Computed values

Calculations on AgInPCl in P3m1, #156 (+4.5% (10-10) biaxial strain) with PBEsol yield an energy relative to the unstrained cell of 22.91 meV/atom and a mean in-plane stress, positive in tension of 3.070 GPa.
With LDA (VWN), we obtain for CdCl2-type MgCl<sub>2</sub> a calculated smallest direct gap of 5.120 eV. Measurements on MgCl2 (R-3m) find a band gap of 9.2 eV.
Calculations on Ge<sub>2</sub>CO<sub>2</sub> in I-4m2, #119 (-0.5% (001) biaxial strain) with r2SCAN+D3(BJ) yield an energy relative to the unstrained cell of 0.687 meV/atom and a mean in-plane stress, positive in tension of -1.560 GPa.
Calculations on PtCu5 in R-3m with rev-vdW-DF2 (remark: doubtful: it includes the strain energy of another functional's geometry) yield a formation energy of 0.35 eV/atom.
With PBE, we obtain for Sr<sub>2</sub>HfPbO<sub>6</sub> in Amm2, #38 (same cell size and shape as Sr<sub>2</sub>HfTiO<sub>6</sub>) (remark: doubtful) a hole mass (harmonic mean over directions) of 1.271 m_e.
With r2SCAN, we obtain for Pb<sub>2</sub>Si in Imm2, #44 a lattice constant a of 4.502 Å, a lattice constant b of 13.66 Å, a lattice constant c of 6.546 Å, a density of 7.300 g/cm³, a mean distance to the nearest neighbour of 2.740 Å and a shortest distance from Pb to its first shell of neighbours of 2.689 Å.
Calculations on CdZnMn<sub>4</sub>O<sub>8</sub> in F222, #22 with LAK yield a magnetic moment of 0.00 μB/atom.
Calculations on fluorite PrO<sub>2</sub> (pressure: 4 GPa) with r2SCAN yield a density of states within about 0.2 eV of the Fermi level of 1.557 states/eV per atom, a mean Fermi velocity of 0.892 10⁵ m/s, a spin polarisation near the Fermi level of 100 % and a largest spin moment on one atom of 1.229 μB. When PrO2 (Fm-3m) at ambient pressure is measured, the ordered moment is 0.6 μB (for Pr, low temperature, approximate value).